First-principles data

compound, symmetry, system, functional, remark, result
orthorhombic ScNiSi, Pnma, "Hf_{Sc} center, Hf doping level: 25%", PBE, -, density of states within about 0.4 eV of the Fermi energy 0.556 states/eV per atom
tetragonal TiNbRu2, P4/mmm, "V_{Ti}^{0} center, 32-atom supercell", PBEsol, -, density of states within about 0.4 eV of the Fermi energy 0.582 states/eV per atom
rhombohedral CoCuSi4, R-3m, "Co_{i}^{0} center, 24-atom supercell", r2SCAN+rVV10, -, density of states within about 0.4 eV of the Fermi energy 0.223 states/eV per atom
Rb, Im-3m, "K substituting for Rb, 1 in 32", PBE, -, density of states within about 0.4 eV of the Fermi energy 0.888 states/eV per atom
Ta3AlC2, P63/mmc, -, LDA, -, density of states within about 0.4 eV of the Fermi energy 0.209 states/eV per atom
orthorhombic FeSb (iron monoantimonide), Cmcm, -, PBEsol, -, density of states within about 0.4 eV of the Fermi energy 0.836 states/eV per atom; maximum local spin moment 1.433 μ_B
In4PAsSb2, R3m, "Si substituting for In (next to 3 P and 1 Sb), under -0.5% of biaxial strain in the (0001) plane, 25% Si", vdW-DF-cx, doubtful, density of states within about 0.4 eV of the Fermi energy 0.202 states/eV per atom
cubic Al (aluminum), Fm-3m, "N_{i}^{0} center, 36-atom supercell", PBE, -, density of states within about 0.4 eV of the Fermi energy 0.394 states/eV per atom
monoclinic Sn2Si3Ge5, Cm, -, PBE+D3(BJ), -, density of states within about 0.4 eV of the Fermi energy 0.079 states/eV per atom
B4N3As, Pmm2, -, PBEsol, -, density of states within about 0.4 eV of the Fermi energy 0.043 states/eV per atom
HfZr3CN3, I4mm, -, PBEsol, -, density of states within about 0.4 eV of the Fermi energy 0.273 states/eV per atom
rhombohedral ZnSiP2 (zinc silicon phosphide), R3m, "Se_{P} center (next to 1 Si and 3 Zn), substituted fraction x = 1/14", PBE, -, density of states within about 0.4 eV of the Fermi energy 0.155 states/eV per atom